Simulation summary

Compound; System; Functional; Result
[Co(C2H8N2)3]2+ in water; "octahedral, quartet, ligand bound by 6 amine N; ligand, in any protonation state: ethylenediamine"; ωB97M-V/SMD//B3LYP-D4 with no outer waters; Wiberg index of the cobalt–amine nitrogen bond 0.18
aqueous [Co(C2H8N2)(OH)(H2O)3]²⁺; "octahedral, singlet, ligand bound by 2 amine N; ligand, in any protonation state: ethylenediamine"; ωB97M-V/SMD//B3LYP-D4 with no outer waters; "Wiberg index of the cobalt–amine nitrogen bond 0.49; Wiberg bond order of the Co–hydroxide bond 0.58; smallest Wiberg bond order among the Co–OH2 bonds 0.23; largest Co–O(water) Wiberg bond index 0.26"